DFT results

We ran optB88-vdW//rev-vdW-DF2 on H2O* → OH* + H* on Cp-precovered Mo(110) (2.3 Cp/nm²) (lateral cell area: 1.75 nm²) (remark: the same calculation in rev-vdW-DF2 missed its lab check on clean surfaces' barriers; the clean surface's cell may differ in width) and found that its change in apparent activation energy relative to the clean surface, both measured from the gas phase is 0.02 eV.

When the dissociation of adsorbed ZnCl2 into adsorbed ZnCl and Cl on Zn-precovered Rh(111) (11.9 Zn atoms per nm²) (lateral cell area: 1.01 nm²) is calculated with RPBE//rev-vdW-DF2 (remark: the surface itself rearranges; the clean surface's value is doubtful), the change in apparent activation energy relative to the clean surface, both measured from the gas phase is -1.25 eV.

We ran rev-vdW-DF2 on the reaction Cu(dmap)2* → Cu(CH3N(CH3)CH2CH(CH2)O)(dmap)* + H* on Al-terminated θ-CuAl2(001) precovered with 3.8 CH3 per nm² (1.83 nm² cell, dmap: 1-dimethylamino-2-propoxide) (remark: this method missed its lab check on clean surfaces' barriers; the surface itself rearranges; the layer rearranges into a higher form than its reference, and a lower one may exist; the search may have missed a lower arrangement of the layer; it binds differently on the clean surface) and found that its change in apparent activation energy relative to the clean surface, both measured from the gas phase is -0.06 eV.

We ran rev-vdW-DF2 on the reaction Ru(EtCp)(dmpd)* → Ru(EtCp)* + dmpd* on Ru(0001) precovered with 1.3 dmpd per nm² (1.59 nm² cell, dmpd: 2,4-dimethylpentadienyl) (remark: this method missed its lab check on clean surfaces' barriers; only an estimate, as no saddle converged; it binds differently on the clean surface; the clean surface's value is doubtful) and found that its change in apparent activation energy relative to the clean surface, both measured from the gas phase is 0.64 eV.

We ran optB88-vdW//rev-vdW-DF2 on TiBr4* → TiBr3* + Br* on Si-terminated C54-TiSi2(111) with 10.3 Cl/nm² preadsorbed (lateral cell area: 1.36 nm²) (remark: the same calculation in rev-vdW-DF2 missed its lab check on clean surfaces' barriers; the layer has a lower arrangement that the search missed; the saddle has no imaginary mode on a rigid slab; the surface itself rearranges; counts from the reactant's rearranged layer; the top may be too high, as its layer is in a higher form than the reactant's; may include a further rebuilding of the surface; it binds differently on the clean surface) and found that its change in apparent activation energy relative to the clean surface, both measured from the gas phase is 1.16 eV.

We ran optB88-vdW//rev-vdW-DF2 on the reaction SiH* → H* + Si* on Ir(211) precovered with 14.6 F per nm² (1.09 nm² cell) (remark: the same calculation in rev-vdW-DF2 missed its lab check on clean surfaces' barriers; the layer has a lower arrangement that the search missed; the layer rearranges into a higher form than its reference, and a lower one may exist; a reactant or product has no intact minimum) and found that its change in apparent activation energy relative to the clean surface, both measured from the gas phase is 2.58 eV.

When SiH4* → SiH3* + H* on O-precovered, Si-terminated tetragonal MoSi2(112) (7.3 O/nm²) (lateral cell area: 1.24 nm²) is calculated with rev-vdW-DF2 (remark: this method missed its lab check on clean surfaces' barriers; the layer has a lower arrangement that the search missed; the surface itself rearranges; counts from the reactant's rearranged layer; may include a further rebuilding of the surface; it binds differently on the clean surface), the change in apparent activation energy relative to the clean surface, both measured from the gas phase is 0.16 eV.

When the reaction SiH2I2* → SiHI2* + H* on Si-terminated CoSi2(111) precovered with 4.0 (Cp) per nm² (1.49 nm² cell) is calculated with RPBE//rev-vdW-DF2 (remark: the clean surface's cell may differ in width; the clean surface's value is doubtful), the change in apparent activation energy relative to the clean surface, both measured from the gas phase is 1.54 eV.

When the reaction Al(CH3)3* → Al(CH3)2* + CH3* on Al/Ni-terminated NiAl(110) precovered with 0.6 iPr-amd per nm² (1.64 nm² cell, iPr-amd: N,N'-diisopropylacetamidinate) is calculated with optB88-vdW//rev-vdW-DF2 (remark: the same calculation in rev-vdW-DF2 missed its lab check on clean surfaces' barriers; the clean surface's cell may differ in width), the change in apparent activation energy relative to the clean surface, both measured from the gas phase is -0.08 eV.